Computed values

| crystal | space group | system | theory | remark | result |
|---|---|---|---|---|---|
| monoclinic hafnium dioxide | - | N–vacancy complex (N_{O}–Va_{O}), O sites with 4 Hf ligands, mean bond length 2.20 Å, and 4 Hf ligands, mean bond length 2.20 Å, net spin moment 1 μB when the charge is 0 and 0 μB when it is -1, metastable geometry at charge 0 | hybrid DFT (HSE06) | - | charge-state transition level (0/-) referenced to the VBM 3.98 eV; charge-state transition level (0/-) under the CBM 1.74 eV |
| rutile titania | - | substitutional Re impurity at the Ti site, total magnetic moment 2 μB for q = +1 and 3 μB for q = 0, metastable configuration at q = +1 | DFT (r2SCAN) | depends on the cell's size; this method missed its lab check | charge-state transition level (+/0) referenced to the VBM 1.71 eV; charge-state transition level (+/0) under the CBM 0.51 eV |
| 4H-silicon carbide | - | Be–P complex (Be_{Si}–P_{C}), most favourable atomic arrangement for each defect charge | HSEsol | the spin is unsure; not checked against measurements | charge-state transition level (+/0) referenced to the VBM 0.22 eV; linear pressure coefficient of ε(+1/0) − E_VBM 8 meV/GPa; d[E_C − ε(+1/0)]/dP -6 meV/GPa |
| ordered Ga0.875Al0.125As | No. 216 | substitutional K impurity at the Ga site, ordered alloy, 24g, As×4 at 2.46 Å on average | DD-RSH-CAM | spin-orbit coupling matters here, and is left out | charge-state transition level (0/-) referenced to the VBM 0.56 eV; charge-state transition level (0/-) under the CBM 1.15 eV; charge-state transition level (-/2-) referenced to the VBM 0.89 eV; charge-state transition level (-/2-) under the CBM 0.82 eV |